DFT results

Sb(0001)/TiSi₂(010) (C49 structure) stack by r²SCAN+rVV10 -> W_sep 0.98 J/m^2, metal–substrate work of adhesion Wa (not exceeding 2σ_metal) 0.60 J/m^2, wetting angle θ 0 degrees, metal–substrate distance 2.12 angstrom
Cd₃Al gate on a-Al₂O₃ by r²SCAN (remark: a learned potential made the glass) -> Φm of the separated electrode 3.925 eV, work of adhesion Wad for rigid separation 0.729 J/m^2
cubic K₂O(110) with a cubic GaN(110) overlayer by r²SCAN+rVV10 with HSE06 band edges -> VBO (GaN relative to K₂O) 0.78 eV, CBO (GaN relative to K₂O) 0.57 eV
Fd-3m ZnAl2S4(110) on Pm-3m SrTiO3(110) by r²SCAN+rVV10 with HSE06 band edges -> VBO (ZnAl₂S₄ relative to SrTiO₃) 0.80 eV, CBO (ZnAl₂S₄ relative to SrTiO₃) 0.87 eV